- BaRhO6I in P312, at 15 GPa: DFT (LDA) m_e* 1.13 m_0
- MgAl₂GeO₆ in R3̄: DFT (LDA) m_e* 0.43 m_0
- K₂PdSe₂ in Cmc2₁: DFT (r2SCAN) m_e* 0.66 m_0
- Cd2Mn2SSe3 in P1, +1.2% uniaxial strain along [001]: AK13 m_e* 0.38 m_0
- C8H10N2 in P21/c, at 2 GPa: r2SCAN+D3(BJ) (remark: doubtful) m_e* 1.58 m_0
- PbAt₂ in P6₃mc: mBJ+SOC m_e* 0.20 m_0
- HfCl₄ in P2/c, +2% biaxial strain in the (001) plane: SCAN m_e* 2.71 m_0
- HBr phase III, +1.2% biaxial strain in the (001) plane: PBEsol+D3(BJ) m_e* 0.36 m_0
- InGa₂Al₃As₆ in P3m1, +0.8% uniaxial strain along [11-20]: r2SCAN+D3(BJ) m_e* 0.16 m_0
- ordered Pb₂CdO₂Br₀.₅Cl₁.₅ in P1, -1.5% biaxial strain in the (010) plane: r2SCAN+rVV10 m_e* 0.47 m_0
- weberite-type La₃NbO₇ in Pnma, -1.2% biaxial strain in the (100) plane: DFT (PBEsol) (remark: doubtful) m_e* 1.54 m_0
- HMnOI in Cmc2₁: DFT (PBEsol) m_e* 0.34 m_0
- Fr₃KBr₄ in Cmmm, +1.5% uniaxial strain along [010]: rSCAN m_e* 0.36 m_0
- ordered Cd₂Ge₀.₅Si₀.₅O₄ in P2/m, +2.4% biaxial strain in the (010) plane: MGGAC m_e* 0.21 m_0
- C₃₄H₂₀F₄O₂ in P1̄, at 4.5 GPa: PBEsol+D3(BJ) (remark: doubtful) m_e* 1.95 m_0
- A-type Y2O3 in P-3m1: DFT (r2SCAN) m_e* 0.79 m_0
- CaTiCl₅ in C2/c: r2SCAN+D3(BJ) (remark: doubtful) m_e* 3.33 m_0
- ordered Sn₀.₅Ge₀.₅Se in Pm, -0.75% uniaxial strain along [010]: rev-vdW-DF2 (remark: doubtful) m_e* 0.25 m_0
- Ba₂PH in P4/nmm: DFT (PBEsol) m_e* 0.24 m_0
- β-Mg₂V₂O₇, +1.5% biaxial strain in the (001) plane: hybrid DFT (HSE06) m_e* 4.50 m_0
- K₂SrCdSb₂ in P4̄m2: AK13 m_e* 0.35 m_0
- ordered ZnGa₁.₅Al₀.₅O₄ in R3̄m, +3.6% shear strain between [1-100] and [0001]: DFT (LDA) m_e* 0.27 m_0
- NaIn₃P₂Te₂ in P4̄m2: DFT (r2SCAN) m_e* 0.12 m_0
- ordered Ba₀.₂₅Ca₀.₇₅S in Cmmm: DFT (r2SCAN) (remark: doubtful) m_e* 0.44 m_0